First-principles data

Task: estimate the MACE-MPA-0+D3(BJ) (machine-learned potential) result for LuNbP2I2 [Pm].
Answer: atomic volume 28.0 Å3/atom